Computed values

Within SevenNet-l3i5 (machine-learned potential), a neutral tellurium self-interstitial (Te_{i}) in ZrTe2 (zirconium ditelluride) (P-3m1, no. 164) (supercell of 27 atoms, under tellurium-rich conditions) (remark: doubtful: it includes the strain energy of another functional's geometry) is found to have a formation energy of 2.03 eV.
FeTaSe4 (Cm, no. 8) was studied in PBE+D3(BJ), where its mean spacing of the layers equals 6.253 Å.